Computed values

Compound & Symmetry & Method & Heat of formation [eV/atom] \\
\hline
triclinic Cs₂PaNp₃O₁₂ & No. 2 & r2SCAN+U & -3.1 \\
tetragonal ZnAu₂F₈ & No. 124 & r2SCAN & -1.6 \\